Computed values

Q: What does r2SCAN+rVV10 give for Ru(C5H5)2 adsorbed on the clean Cu(111) surface (non-dissociative adsorption, θ = 1.14 nm⁻²)?
A: The shortest adsorbate–surface C–Cu distance is 2.77 Å.